pristine (-111) facet of m-HfO$_{2}$, one impact of a neutral 15 eV Ar atom, normally incident, aimed 0.80 Å from O at depth 1.2 Å and 1.59 Å from Hf at depth 1.2 Å, substrate temperature 0 K, depths relative to the highest substrate atom, negative above it
functional: r2SCAN molecular dynamics
remark: the total energy wasn't well conserved; one trajectory, not a mean
increase in potential energy at t = 53.2 fs: 7.84 eV
increase in potential energy at t = 75.5 fs: 9.26 eV
increase in potential energy at t = 114.5 fs: 7.63 eV
increase in potential energy at t = 132.5 fs: 7.41 eV
increase in potential energy at t = 150.5 fs: 4.98 eV
increase in potential energy at t = 186 fs: 5.77 eV

rearranged configuration of F- and NH-bearing amorphous Si$_{3}$N$_{4}$, recoil ejection of SiF from the surface, SiF launched as a whole with 16.52 eV along the outward normal, its Si having 3 bonds to surface N and lying 1.49 Å below the outermost atom, 1.16 nm² surface cell, T = 0 K, single trajectory
functional: r2SCAN molecular dynamics
remark: a learned potential made the glass
increase in potential energy at t = 81.41 fs: 12.76 eV
increase in potential energy at t = 103.91 fs: 13.04 eV